Computed values

With r²SCAN+rVV10, we obtain for hydroxylated β-Ga2O3(010) (5.8 terminal + 5.8 bridging OH per nm²) with adsorbed C2H4 (intact molecule, surface coverage 0.73 nm^-2) a shortest nonbonded distance from adsorbate H to surface Ga of 2.66 Å, a largest change in C-H bond length on adsorption of 0.004 Å and a largest change in C-C bond length on adsorption of 0.003 Å.